DFT-r2SCAN gives Nb2Se3 (space group P21/m) (+2.4% biaxial strain in the (100) plane) a longest distance from Se to its first shell of neighbours of 3.103 Å and a strain normal to the (100) plane of -1.396 %.